First-principles data

Task: estimate the HISS result for an O vacancy near the interface of monoclinic HfO₂(001) on amorphous SiO₂ (3.4 Å into the monoclinic HfO2 from interface 1, at a site bonded to 3 Hf) (remark: one site in one model; the same calculation in HSE06 missed its lab check).
Answer: trap level Et(0/-2) above EV of monoclinic HfO₂ 6.05 eV